BiCuK$_{2}$ (space group Cmcm)
functional: r2SCAN+rVV10
energy of formation: -0.29 eV per atom

orthorhombic perovskite ScTbO$_{3}$
functional: DFT (r2SCAN)
energy of formation: -3.87 eV per atom

Al$_{3}$Ca$_{2}$Si (space group R$\bar{3}$m)
functional: DFT (PBEsol)
energy of formation: -0.37 eV per atom

α-TeI
functional: r2SCAN+D4
energy of formation: -0.08 eV per atom
lab value: formation enthalpy -7.91 kJ/mol (α, 298.15 K, e.m.f.)

NbAl$_{4}$CN$_{4}$ (space group P3m1)
functional: DFT (r2SCAN)
energy of formation: -1.35 eV per atom

In$_{2}$MgTe$_{4}$ (space group I$\bar{4}$2m)
functional: rev-vdW-DF2
energy of formation: -0.45 eV per atom

Cu$_{2}$SrO$_{4}$ (space group Cmmm)
functional: DFT (r2SCAN)
energy of formation: -1.45 eV per atom

farringtonite Mg$_{3}$P$_{2}$O$_{8}$ (space group P2$_{1}$/c)
functional: DFT (r2SCAN)
energy of formation: -2.85 eV per atom
lab value: formation enthalpy -3780.7 kJ/mol (farringtonite, 298 K)

CdAgRh$_{2}$Mg$_{2}$ (space group P$\bar{3}$m1)
functional: DFT (PBE)
energy of formation: -0.31 eV per atom

Tl$_{7}$Cs (space group R$\bar{3}$m)
functional: DFT (r2SCAN)
energy of formation: -0.02 eV per atom

BiPdBa (space group P2$_{1}$3)
functional: DFT (PBEsol)
energy of formation: -0.69 eV per atom

HfZnAl (space group Imma)
functional: DFT (r2SCAN)
energy of formation: -0.43 eV per atom